DFT results

Within r²SCAN+rVV10, calcium- and niobium-codoped wurtzite GaN, with 25% and 12.5% of cation sites occupied, respectively (0 GPa, Ga₃₀Ca₁₂Nb₆N₄₈ quasirandom supercell, single configuration, one polar domain) (remark: not checked against measurements) is found to have a piezoelectric constant e31 of -0.74 C/m², a piezoelectric constant e15 of -0.41 C/m² and a piezoelectric constant e31,f of a clamped film of -0.89 C/m².

the polar Pca2₁ phase of HfO₂ with 6.25 cat.% La and 6.25 cat.% V (cell and ions relaxed to zero stress, single Hf₂₈La₂V₂O₆₄ SQS cell, single-domain state, 1 along the long axis, 3 along P measured from the fluorite phase) was studied in DFT (PBEsol) (remark: not checked against measurements), where its piezoelectric constant e31 equals -1.70 C/m², its piezoelectric constant e32 equals -1.37 C/m², its piezoelectric constant e15 equals 0.25 C/m² and its piezoelectric constant e24 equals 0.86 C/m².